Simulation summary

When Na2Li4Br3Cl3 (space group #1) is calculated with TASK, the theoretical excess of the least direct gap over the band gap in TASK is 0.00 eV.